Computed values

We ran DFT (r2SCAN) on the (0001) surface of PtCu3 in P63/mmc (6.3 Å film) and found that its density of states within about 0.2 eV of the Fermi energy is 0.380 states/eV per atom.

We ran hybrid DFT (HSE06) on the (100) surface of CaMnFeSi2 in I-4m2 (5.8 Å film) and found that its density of states within about 0.2 eV of the Fermi energy is 0.308 states/eV per atom, its spin polarization near the Fermi level is 3.38 % and its largest local magnetic moment (spin contribution) is 3.798 Bohr magnetons.

When a CCrMo2N2(11-20) slab in No. 187 (7.0 Å slab) is calculated with DFT (r2SCAN), the density of states within about 0.2 eV of the Fermi energy is 0.455 states/eV per atom.

When NbO4V in No. 35 is calculated with DFT (PBEsol), the density of states within about 0.2 eV of the Fermi energy is 0.525 states/eV per atom, the spin polarization near the Fermi level is 80.20 % and the largest local magnetic moment (spin contribution) is 1.266 Bohr magnetons.

We ran HSEsol+SOC on Mg2Pd3Sb in No. 164 and found that its density of states within about 0.2 eV of the Fermi energy is 0.286 states/eV per atom.

When an Au3Pd7(100) slab in No. 12 (14.0 Å slab) is calculated with optB88-vdW, the density of states within about 0.2 eV of the Fermi energy is 1.286 states/eV per atom.

We ran DFT (PBEsol) on AlInLa2Pd4 in No. 164 and found that its density of states within about 0.2 eV of the Fermi energy is 0.509 states/eV per atom, its G_VRH is 34.55 GPa, its E_VRH is 92.51 GPa, its elastic modulus C11 is 155.8 GPa, its elastic modulus C12 is 89.45 GPa and its elastic modulus C13 is 64.96 GPa.

When AlCl5Y4 in No. 12 is calculated with hybrid DFT (HSE06), the density of states within about 0.2 eV of the Fermi energy is 0.191 states/eV per atom.

When a SbTi5(010) slab in No. 65 (6.5 Å slab) is calculated with r2SCAN+SOC, the density of states within about 0.2 eV of the Fermi energy is 2.144 states/eV per atom.

We ran DFT (PBEsol) on a GeS2Sc3(11-20) slab in No. 164 (7.4 Å slab) and found that its density of states within about 0.2 eV of the Fermi energy is 0.550 states/eV per atom.

When a (10-10)-oriented slab of AlBaCu2 (≈7-Å-thick layer with the outermost Cu substituted by Au, indices in the ordered crystal's lattice basis) is calculated with HSE12s (remark: doubtful), the density of states within about 0.2 eV of the Fermi energy is 0.455 states/eV per atom.

When an Al4AuSc5(110) slab in No. 123 (4.8 Å slab) is calculated with DFT (PBEsol), the density of states within about 0.2 eV of the Fermi energy is 0.910 states/eV per atom.

We ran DFT (PBEsol) on Al3Ni2Rh in No. 123 and found that its density of states within about 0.2 eV of the Fermi energy is 0.372 states/eV per atom, its G_VRH is 87.16 GPa, its E_VRH is 226.0 GPa, its elastic modulus C11 is 268.4 GPa, its elastic modulus C12 is 134.2 GPa and its elastic modulus C13 is 156.1 GPa.

When HfZr2Cu in P4/mmm is calculated with r2SCAN+D3(BJ)-ATM+SOC, the density of states within about 0.2 eV of the Fermi energy is 0.738 states/eV per atom and the Fermi velocity averaged over the Fermi surface is 2.772 10⁵ m/s.

We ran vdW-DF-C09 on a Cu3Si2(10-11) slab in No. 166 (9.3 Å slab) and found that its density of states within about 0.2 eV of the Fermi energy is 0.315 states/eV per atom.

When a Ca2Rh(111) slab in No. 225 (11.8 Å slab) is calculated with MS0, the density of states within about 0.2 eV of the Fermi energy is 0.845 states/eV per atom.

When CuPt2Sc4Zn in No. 166 is calculated with HISS, the density of states within about 0.2 eV of the Fermi energy is 0.419 states/eV per atom.

When the (11-20) surface of TaTi2C3 in P-3m1 (9.2 Å film) is calculated with hybrid DFT (HSE06), the density of states within about 0.2 eV of the Fermi energy is 0.249 states/eV per atom.

We ran HISS on the (100) surface of Sr2Ag2In in P4/mbm (8.1 Å film) (remark: doubtful) and found that its density of states within about 0.2 eV of the Fermi energy is 0.524 states/eV per atom.

We ran DFT (r2SCAN) on In4NbRh5 in No. 123 and found that its density of states within about 0.2 eV of the Fermi energy is 0.538 states/eV per atom.

When the (100) surface of PuTe2 in P4/nmm (10.9 Å film) is calculated with DFT (r2SCAN), the density of states within about 0.2 eV of the Fermi energy is 0.592 states/eV per atom, the spin polarization near the Fermi level is 92.40 % and the largest local magnetic moment (spin contribution) is 5.053 Bohr magnetons.

We ran TM on an Al4Ga2La(100) slab in No. 65 (6.3 Å slab) (remark: doubtful) and found that its density of states within about 0.2 eV of the Fermi energy is 0.531 states/eV per atom.

We ran DFT (PBEsol) on a Mo6NbTa2W3(001) slab in No. 71 (13.4 Å slab) (remark: doubtful) and found that its density of states within about 0.2 eV of the Fermi energy is 0.618 states/eV per atom.

We ran SOGGA on the (110) surface of Y2AuAg3 in P4mm (10.4 Å film) (remark: doubtful) and found that its density of states within about 0.2 eV of the Fermi energy is 0.614 states/eV per atom.